| Crystal | Space group | Functional | Result |
|---|---|---|---|
| TaV2C | No. 63 | a search for other structures (r2SCAN, from learned potentials' guesses) | relative energy of the lowest competing CSP structure (this crystal = 0) -24 meV atom⁻¹ |
| Li6TlSn3 | No. 11 | G0W0@r2SCAN | hot-electron lifetime at 2 eV (G0W0) 8.4 fs; G0W0 electron inelastic mean free path at 2 eV 5.0 nm; G0W0 electron inelastic mean free path at 5 eV 1.1 nm; τh at 2 eV (G₀W₀) 4.9 fs; inelastic scattering length of holes at 2 eV in the G0W0 approximation 2.1 nm |